Simulation summary

Ca4Ni2CuC5 (C2/m)
functional: DFT (r2SCAN)
real part ε_1 of the complex permittivity for 633 nm light: 2.2
imaginary part of the dielectric constant at a wavelength of 633 nm: 6.8

(O2)Zn2F5 (Cmmm)
functional: DFT (r2SCAN)
real part ε_1 of the complex permittivity for 633 nm light: 0.30
imaginary part of the dielectric constant at a wavelength of 633 nm: 1.3